Calculated properties

Calculations on a (10-11) surface slab of CaZn<sub>2</sub>Sb<sub>2</sub> (about 14 Å thick, with Cd for the outermost Zn) with r2SCAN meta-GGA yield a calculated energy band gap of 0.67 eV.
With rSCAN, we obtain for oxygen at the nitrogen position (ON) in willemite-II silicon nitride (1 in 16) (remark: doubtful: it includes the strain energy of another functional's geometry) a substitutional energy of 1.27 eV.
With GGA-PBEsol, we obtain for a neutral O vacancy (site 1 of 3) in SiO2 (I-4m2) (30-atom cell) an average outward relaxation of the first-neighbor shell around the defect of -0.198 Å and a maximum host-atom displacement of 0.254 Å.
With PW91, we obtain for monoclinic ZrTaVSi<sub>6</sub> (No. 3) (remark: doubtful: it includes the strain energy of another functional's geometry) an E<sub>mix</sub> (ref. ZrTa<sub>2</sub>Si<sub>6</sub> and ZrV<sub>2</sub>Si<sub>6</sub>, both C222) of 6.375 meV per atom.